First-principles data

| Formula | Space group | Method | ΔHf [eV/atom] |
|---|---|---|---|
| In3CaN4 | P-43m | r2SCAN+rVV10 | -0.12 |
| ULi2P2 | P-3m1 | r2SCAN+rVV10 | -0.98 |